Computed values

r²SCAN predicts that tetragonal Ta-Nb-In compound TaNb2In (P42/mmc) has a magnetic moment of 0.00 μB/atom. r²SCAN predicts that orthorhombic ZnAg2SiTe4 (Pmn21) has a magnetic moment of 0.00 μB/atom. r²SCAN gives cubic La-Pd compound La4Pd3 (I-43d) a magnetic moment of 0.00 μB/atom. r²SCAN gives cubic NbTi3C3N (Pm-3m) a magnetic moment of 0.00 μB/atom.